{"formula": "orthorhombic TaCrGa", "sg": "Imma", "xc": "r2SCAN", "Ta 5d orbital occupancy per atom": 4.0, "DOS-weighted average of E − E_F over occupied Ta 5d states [eV]": -1.95, "Cr 3d orbital occupancy per atom": 5.1, "DOS-weighted average of E − E_F over occupied Cr 3d states [eV]": -2.15, "Ga 4s orbital occupancy per atom": 1.0, "DOS-weighted average of E − E_F over occupied Ga 4s states [eV]": -7.65}
{"formula": "rhombohedral Cs₃NbOS₃", "sg": "R3m", "xc": "r²SCAN+rVV10", "S 3p orbital occupancy per atom": 4.9, "centroid of the occupied S 3p PDOS (E_VBM = 0) [eV]": -1.02}
{"formula": "hexagonal CaNi₃Sn₂", "sg": "P6₃/mmc", "xc": "r2SCAN", "Ni 3d orbital occupancy per atom": 9.0, "DOS-weighted average of E − E_F over occupied Ni 3d states [eV]": -1.69, "Sn 5s orbital occupancy per atom": 1.6, "DOS-weighted average of E − E_F over occupied Sn 5s states [eV]": -7.86, "Sn 5p orbital occupancy per atom": 3.3, "DOS-weighted average of E − E_F over occupied Sn 5p states [eV]": -3.05}
{"formula": "Li2Sr2Nb4O13", "sg": "I4/mmm", "xc": "r2SCAN", "Nb 4d orbital occupancy per atom": 2.5, "centroid of the occupied Nb 4d PDOS (E_VBM = 0) [eV]": -3.88, "O 2p orbital occupancy per atom": 5.0, "centroid of the occupied O 2p PDOS (E_VBM = 0) [eV]": -2.34}
{"formula": "tetragonal Ni₂RuZnN", "sg": "P4/mmm", "xc": "r2SCAN", "N 2p orbital occupancy per atom": 4.2, "DOS-weighted average of E − E_F over occupied N 2p states [eV]": -7.47}
{"formula": "Fr2Hg3Ge2S8", "sg": "P-1", "xc": "r²SCAN+rVV10", "Hg 5d orbital occupancy per atom": 9.9, "centroid of the occupied Hg 5d PDOS (E_VBM = 0) [eV]": -6.21, "Ge 4s orbital occupancy per atom": 1.2, "centroid of the occupied Ge 4s PDOS (E_VBM = 0) [eV]": -9.85, "Ge 4p orbital occupancy per atom": 2.2, "S 3p orbital occupancy per atom": 4.8}
{"formula": "orthorhombic Ti₂AgN", "sg": "Pmmn", "xc": "r2SCAN", "Ti 3d orbital occupancy per atom": 2.7, "DOS-weighted average of E − E_F over occupied Ti 3d states [eV]": -2.49, "Ag 4d orbital occupancy per atom": 9.8, "DOS-weighted average of E − E_F over occupied Ag 4d states [eV]": -5.10, "N 2p orbital occupancy per atom": 4.1, "DOS-weighted average of E − E_F over occupied N 2p states [eV]": -5.74}
{"formula": "rhombohedral RbK₂UCl₆", "sg": "R3", "xc": "r²SCAN+U", "Rb 4p orbital occupancy per atom": 6.0, "centroid of the occupied Rb 4p PDOS (E_VBM = 0) [eV]": -11.47, "K 3p orbital occupancy per atom": 6.0, "centroid of the occupied K 3p PDOS (E_VBM = 0) [eV]": -14.24, "U 6d orbital occupancy per atom": 1.6, "U 5f orbital occupancy per atom": 3.2}
{"formula": "tetragonal Ti₂CoNiRh₂Al₂", "sg": "P4̄m2", "xc": "r2SCAN", "Ti 3d orbital occupancy per atom": 2.8, "DOS-weighted average of E − E_F over occupied Ti 3d states [eV]": -2.75, "Co 3d orbital occupancy per atom": 7.8, "DOS-weighted average of E − E_F over occupied Co 3d states [eV]": -2.44, "Ni 3d orbital occupancy per atom": 8.9, "DOS-weighted average of E − E_F over occupied Ni 3d states [eV]": -2.32}
{"formula": "stannite-type Cu₂CoSnS₄", "xc": "r2SCAN", "Sn 5p orbital occupancy per atom": 2.0, "S 3p orbital occupancy per atom": 4.8, "centroid of the occupied S 3p PDOS (E_VBM = 0) [eV]": -4.19}
{"formula": "tetragonal TiV₂Mo₅", "sg": "I4/mmm", "xc": "r2SCAN", "Ti 3d orbital occupancy per atom": 2.9, "DOS-weighted average of E − E_F over occupied Ti 3d states [eV]": -1.57, "V 3d orbital occupancy per atom": 3.8, "DOS-weighted average of E − E_F over occupied V 3d states [eV]": -1.54, "Mo 4d orbital occupancy per atom": 5.3, "DOS-weighted average of E − E_F over occupied Mo 4d states [eV]": -2.22}
{"formula": "CrGeOS", "sg": "Amm2", "xc": "r²SCAN+rVV10", "Cr 3d orbital occupancy per atom": 4.6, "DOS-weighted average of E − E_F over occupied Cr 3d states [eV]": -2.69, "Ge 4s orbital occupancy per atom": 1.6, "DOS-weighted average of E − E_F over occupied Ge 4s states [eV]": -7.37, "Ge 4p orbital occupancy per atom": 1.6, "DOS-weighted average of E − E_F over occupied Ge 4p states [eV]": -4.34}
{"formula": "KVHBP2O9", "sg": "P-1", "xc": "r²SCAN+U", "K 3p orbital occupancy per atom": 6.0, "centroid of the occupied K 3p PDOS (E_VBM = 0) [eV]": -12.55, "V 3d orbital occupancy per atom": 3.0, "centroid of the occupied V 3d PDOS (E_VBM = 0) [eV]": -2.25, "H 1s orbital occupancy per atom": 0.3, "centroid of the occupied H 1s PDOS (E_VBM = 0) [eV]": -8.33}
{"formula": "tetragonal RhAgZn₂", "sg": "P4/mmm", "xc": "r2SCAN", "Rh 4d orbital occupancy per atom": 8.8, "DOS-weighted average of E − E_F over occupied Rh 4d states [eV]": -2.28, "Ag 4d orbital occupancy per atom": 9.8, "DOS-weighted average of E − E_F over occupied Ag 4d states [eV]": -5.66, "Zn 3d orbital occupancy per atom": 10, "DOS-weighted average of E − E_F over occupied Zn 3d states [eV]": -7.62}
{"formula": "orthorhombic MnCu₅Zn₆", "sg": "Immm", "xc": "r2SCAN", "Mn 3d orbital occupancy per atom": 5.8, "DOS-weighted average of E − E_F over occupied Mn 3d states [eV]": -3.21, "Cu 3d orbital occupancy per atom": 9.8, "DOS-weighted average of E − E_F over occupied Cu 3d states [eV]": -3.45, "Zn 3d orbital occupancy per atom": 10, "DOS-weighted average of E − E_F over occupied Zn 3d states [eV]": -7.80}
{"formula": "C8H22I4N2Pb", "sg": "P21/c", "xc": "r²SCAN+rVV10", "N 2p orbital occupancy per atom": 3.8, "centroid of the occupied N 2p PDOS (E_VBM = 0) [eV]": -8.63, "H 1s orbital occupancy per atom": 0.7, "centroid of the occupied H 1s PDOS (E_VBM = 0) [eV]": -5.93, "Pb 6s orbital occupancy per atom": 2.0, "centroid of the occupied Pb 6s PDOS (E_VBM = 0) [eV]": -6.91}